DFT results

Crystal & Case & Functional & Remark & Monolayer thickness (from the uncoated surface's top atom to the molecules', not counting H) [Å] \\
\hline
bare Ru(0001) substrate & ordered monolayer of the carboxylic acid C8H8O2 (R-COOH → RCOO* + ½ H2, R = benzyl), surface density 3.97 molecules per nm², 2 in each cell & rev-vdW-DF2 & this kind of calculation missed its lab check & 7.0 \\
bare θ-TaN(0001), ending in Ta & ordered monolayer of the amine C12H27N (R-NH2 → RNH2*, R = dodecyl), surface density 5.38 molecules per nm², 2 in each cell & rev-vdW-DF2 & this kind of calculation missed its lab check & 16.2 \\
uncoated rutile-phase GeO2(110) & ordered monolayer of the alcohol C18H38O (R-OH → RO* + H*, R = octadecyl, H* on a surface anion), surface density 2.8 molecules per nm², 1 in each cell & rev-vdW-DF2 & this kind of calculation missed its lab check; sensitive to the slab's thickness & 12.7 \\
bare Cu(110) substrate & ordered monolayer of the thiol C6H6S (R-SH → RS* + ½ H2, R = phenyl), surface density 4.46 molecules per nm², 2 in each cell & rev-vdW-DF2 & this kind of calculation missed its lab check; without the metal adatoms that real thiolates bind & 5.7 \\
uncoated rutile-phase SnO2(110) & ordered monolayer of the carboxylic acid C12H24O3 (R-COOH → RCOO* + H*, R = 11-hydroxyundecyl, H* on a surface anion), surface density 3.11 molecules per nm², 2 in each cell & rev-vdW-DF2 & this kind of calculation missed its lab check; sensitive to the slab's thickness & 9.5 \\
H-terminated Ge(111) (one H per surface Ge atom) & ordered monolayer of the alkene C20H40 (Ge-H* + R-CH=CH2 → Ge-CH2CH2R*, R = octadecyl), surface density 4.81 molecules per nm², 2 in each cell & rev-vdW-DF2 & this kind of calculation missed its lab check & 22.0 \\
hydroxyl-covered m-HfO2(001) bearing 7.6 bridging OH/nm² & ordered monolayer of the silanetriol C18H40O3Si (O-H* + R-Si(OH)3 → O-Si(OH)2R* + H2O, R = octadecyl), surface density 3.79 molecules per nm², 1 in each cell & rev-vdW-DF2 & this kind of calculation missed its lab check; the silanes aren't cross-linked & 16.8 \\
bare Pd(111) substrate & ordered monolayer of the phosphonic acid C6H7O3P (R-PO(OH)2 → RPO3H* + ½ H2, R = phenyl), surface density 3.81 molecules per nm², 2 in each cell & rev-vdW-DF2 & this kind of calculation missed its lab check; r2SCAN+rVV10's magnetism here may be an artefact & 6.8 \\
bare Pt(111) substrate & ordered monolayer of the alkyne C12H5F17 (R-C≡CH → RCC* + ½ H2, R = 1H,1H,2H,2H-perfluorodecyl), surface density 3.75 molecules per nm², 1 in each cell & rev-vdW-DF2 & this kind of calculation missed its lab check & 16.0 \\
(001) face of bare monoclinic WO3 & ordered monolayer of the phosphonic acid C11H26NO3P (R-PO(OH)2 → RPO3H* + H*, R = 11-aminoundecyl, H* on a surface anion), surface density 1.84 molecules per nm², 1 in each cell & rev-vdW-DF2 & this kind of calculation missed its lab check; protons moved, so the layer isn't quite the equation's product & 6.3 \\
bare Re(0001) substrate & ordered monolayer of the carboxylic acid C5H10O2 (R-COOH → RCOO* + ½ H2, R = butyl), surface density 3.81 molecules per nm², 1 in each cell & rev-vdW-DF2 & this kind of calculation missed its lab check & 5.2 \\
bare Rh(111) substrate & ordered monolayer of the carboxylic acid C7H6O2 (R-COOH → RCOO* + ½ H2, R = phenyl), surface density 3.22 molecules per nm², 1 in each cell & rev-vdW-DF2 & this kind of calculation missed its lab check & 7.0 \\
bare Al(111) & ordered monolayer of the phosphonic acid C6H2F5O3P (R-PO(OH)2 → RPO3H* + ½ H2, R = pentafluorophenyl), 4.15 molecules per nm², 2 per cell & rev-vdW-DF2 & this kind of calculation missed its lab check & 8.5 \\
bare Ag(111) substrate & ordered monolayer of the phosphonic acid C4H11O3P (R-PO(OH)2 → RPO3* + H2, R = butyl), surface density 3.97 molecules per nm², 2 in each cell & rev-vdW-DF2 & this kind of calculation missed its lab check & 6.2 \\
bare Au(111) substrate & ordered monolayer of the amine C10H6F17N (R-NH2 → RNH2*, R = 1H,1H,2H,2H-perfluorodecyl), surface density 2.75 molecules per nm², 1 in each cell & rev-vdW-DF2 & this kind of calculation missed its lab check; without the herringbone reconstruction & 11.4 \\
bare tetragonal SrTiO3(001), TiO2-ended & ordered monolayer of the alcohol C10H5F17O (R-OH → RO* + H*, R = 1H,1H,2H,2H-perfluorodecyl, H* on a surface anion), surface density 2.2 molecules per nm², 2 in each cell & rev-vdW-DF2 & this kind of calculation missed its lab check & 10.5 \\